* MgCN2 [I-42d]: r2SCAN optical dielectric constant calculated with r2SCAN 4.60
* Ba2Bi2O5 [P2_1/c, monoclinic]: r2SCAN optical dielectric constant calculated with r2SCAN 4.76
* Ba2AgNb3O10 [I-4m2]: r2SCAN optical dielectric constant calculated with r2SCAN 4.73
* GaAl6Sb7 [P6_3, hexagonal]: r2SCAN optical dielectric constant calculated with r2SCAN 10.46
* Li3CuGa2Al2Ge8N16 [P1, triclinic]: r2SCAN optical dielectric constant calculated with r2SCAN 5.10
* CaAl3SiN5 [P2_1, monoclinic]: r2SCAN optical dielectric constant calculated with r2SCAN 4.38
* ZnTe [P4_2/mnm, tetragonal]: r2SCAN optical dielectric constant calculated with r2SCAN 7.31 [expt.: ZnTe (sphalerite, F-43m): electronic permittivity = 7.28]
* monoclinic WO3 [P2_1/c, monoclinic]: r2SCAN optical dielectric constant calculated with r2SCAN 5.32 [expt.: electronic permittivity = 5 (300 K)]
* Sn3O4F4 [P2/c]: r2SCAN optical dielectric constant calculated with r2SCAN 3.05
* NaTlCd2Te4 [I-42m, tetragonal]: r2SCAN optical dielectric constant calculated with r2SCAN 7.78
* Cd3BeSe4 [P-43m, cubic]: r2SCAN optical dielectric constant calculated with r2SCAN 6.31
* LiAcMo6Se6S2 [P1]: r2SCAN optical dielectric constant calculated with r2SCAN 11.80